DFT results

According to ωB97X-D3(BJ), gaseous Ru(allyl)I(CO)⁺ (doublet, cation of: (allyl)(carbonyl)iodoruthenium) has a shortest Ru-C distance (center to ligand) of 1.836 Å, a longest Ru-C distance (center to ligand) of 2.233 Å, a Ru-I distance of 2.476 Å, a C-Ru-I angle of 91 degrees, a C-Ru-allyl angle of 99 degrees and a I-Ru-allyl angle of 142 degrees.
At the ωB97X-D3(BJ) level, gaseous Ru(PhEt)⁻ (quartet, anion of: (ethylbenzene)ruthenium) shows a shortest Ru-C distance (center to ligand) of 2.215 Å and a longest Ru-C distance (center to ligand) of 2.254 Å.
According to ωB97X-D3(BJ), gaseous RuCpMe (name: (cyclopentadienyl)(methyl)ruthenium) has a shortest Ru-C distance (center to ligand) of 2.049 Å, a longest Ru-C distance (center to ligand) of 2.223 Å and a C-Ru-Cp angle of 140 degrees.
At the ωB97X-D3(BJ) level, gaseous Ru(CO)2(N2)⁺ (doublet, cation of: dicarbonyl(dinitrogen)ruthenium) shows a shortest Ru-C distance (center to ligand) of 1.863 Å, a longest Ru-C distance (center to ligand) of 1.928 Å, a Ru-N distance (center to ligand) of 2.120 Å, a C-Ru-C angle of 88 degrees, a smallest C-Ru-N angle of 93 degrees and a largest C-Ru-N angle of 179 degrees.
At the PBE0-D3(BJ) level, gaseous Ru(vtms)(CO)4 (vtms: vinyltrimethylsilane) shows a shortest Ru-C distance (centre to ligand) of 1.921 Å, a longest Ru-C distance (centre to ligand) of 2.246 Å, an intrinsic atomic orbital charge on the central Ru of 0.57 e and a Bader charge on the central Ru of 0.75 e.
According to ωB97X-D3(BJ), gaseous RuCpMe(CO)2⁻ (doublet, anion of: dicarbonyl(cyclopentadienyl)(methyl)ruthenium) has a shortest Ru-C distance (center to ligand) of 1.806 Å, a longest Ru-C distance (center to ligand) of 2.393 Å, a smallest C-Ru-C angle of 86 degrees, a largest C-Ru-C angle of 93 degrees, a smallest C-Ru-Cp angle of 121 degrees and a largest C-Ru-Cp angle of 132 degrees.
At the PBE0-D3(BJ) level, gaseous Ru(CH2CHCHCH2)(CO)3 shows a shortest Ru-C distance (centre to ligand) of 1.912 Å, a longest Ru-C distance (centre to ligand) of 2.201 Å, an intrinsic atomic orbital charge on the central Ru of 0.65 e and a Bader charge on the central Ru of 0.78 e.
At the ωB97X-D3(BJ) level, gaseous Ru(C4H6)⁺ (doublet, cation of: (butadiene)ruthenium) shows a shortest Ru-C distance (center to ligand) of 2.081 Å and a longest Ru-C distance (center to ligand) of 2.095 Å.
According to ωB97X-D3(BJ), gaseous Ru(PhEt)(dmbd)⁺ (doublet, cation of: (2,3-dimethylbutadiene)(ethylbenzene)ruthenium) has a shortest Ru-C distance (center to ligand) of 2.138 Å, a longest Ru-C distance (center to ligand) of 2.285 Å and a PhEt-Ru-dmbd angle of 161 degrees.
According to PBE0-D3(BJ), gaseous Ru(CO)4(OH2) has a shortest Ru-C distance (centre to ligand) of 1.844 Å, a longest Ru-C distance (centre to ligand) of 1.946 Å, a Ru-O distance (centre to ligand) of 2.241 Å, an intrinsic atomic orbital charge on the central Ru of 0.52 e and a Bader charge on the central Ru of 0.74 e.
At the ωB97X-D3(BJ) level, gaseous Ru(CO)3(PMe3)⁺ (doublet, cation of: tricarbonyl(trimethylphosphine)ruthenium) shows a shortest Ru-C distance (center to ligand) of 1.972 Å, a longest Ru-C distance (center to ligand) of 1.983 Å, a Ru-P distance of 2.378 Å, a smallest C-Ru-C angle of 92 degrees, a largest C-Ru-C angle of 176 degrees and a smallest C-Ru-P angle of 87 degrees.
According to ωB97X-D3(BJ), gaseous Ru(allyl)(cod)⁻ (singlet, anion of: (allyl)(1,5-cyclooctadiene)ruthenium) has a shortest Ru-C distance (center to ligand) of 2.070 Å, a longest Ru-C distance (center to ligand) of 2.159 Å and an allyl-Ru-cod angle of 149 degrees.
At the PBE0-D3(BJ) level, gaseous Ru(C5Me5)2 shows a shortest Ru-C distance (centre to ligand) of 2.168 Å, a longest Ru-C distance (centre to ligand) of 2.171 Å, an intrinsic atomic orbital charge on the central Ru of 0.54 e and a Bader charge on the central Ru of 0.59 e.
At the ωB97X-D3(BJ) level, gaseous Ru(CO)4(thf)⁺ (doublet, cation of: tetracarbonyl(tetrahydrofuran)ruthenium) shows a shortest Ru-C distance (center to ligand) of 1.909 Å, a longest Ru-C distance (center to ligand) of 1.990 Å, a Ru-O distance (center to ligand) of 2.135 Å, a smallest C-Ru-C angle of 90 degrees, a largest C-Ru-C angle of 169 degrees and a smallest C-Ru-O angle of 88 degrees.
At the ωB97X-D3(BJ) level, gaseous Ru(EtCp)⁻ (triplet, anion of: (ethylcyclopentadienyl)ruthenium) (remark: a ground state's spin is unsure) shows a shortest Ru-C distance (center to ligand) of 2.100 Å and a longest Ru-C distance (center to ligand) of 2.188 Å.
At the ωB97X-D3(BJ) level, gaseous Ru(chd)(CO)2⁺ (doublet, cation of: dicarbonyl(1,3-cyclohexadiene)ruthenium) shows a shortest Ru-C distance (center to ligand) of 1.946 Å, a longest Ru-C distance (center to ligand) of 2.302 Å, a C-Ru-C angle of 93 degrees and a C-Ru-chd angle of 133 degrees.
According to r2SCAN+rVV10, Ru(0001) under a methylated silica monolayer that faces it with 2 methyl groups and 2 hydroxyl groups per Si8O12 cell (model of a low-dielectric-constant material) (remark: an idealized interface) has a shortest Ru-C distance of 3.15 Å, a shortest Ru-H distance of 2.60 Å, a shortest Ru-O distance of 2.28 Å, a shortest Ru-Si distance of 3.74 Å, a work function including the monolayer's own dipole of 3.66 eV and a Bader charge of the monolayer per cell of -0.14 e.
According to ωB97X-D3(BJ), gaseous RuCp (name: (cyclopentadienyl)ruthenium) has a shortest Ru-C distance (center to ligand) of 2.094 Å and a longest Ru-C distance (center to ligand) of 2.174 Å.
According to ωB97X-D3(BJ), gaseous Ru(allyl)Br(CO)⁺ (doublet, cation of: (allyl)bromo(carbonyl)ruthenium) has a shortest Ru-C distance (center to ligand) of 1.844 Å, a longest Ru-C distance (center to ligand) of 2.230 Å, a Ru-Br distance of 2.318 Å, a Br-Ru-C angle of 92 degrees, a Br-Ru-allyl angle of 148 degrees and a C-Ru-allyl angle of 99 degrees.
According to ωB97X-D3(BJ), gaseous Ru(chd)(CO) (name: carbonyl(1,3-cyclohexadiene)ruthenium) has a shortest Ru-C distance (center to ligand) of 1.873 Å, a longest Ru-C distance (center to ligand) of 2.152 Å and a C-Ru-chd angle of 124 degrees.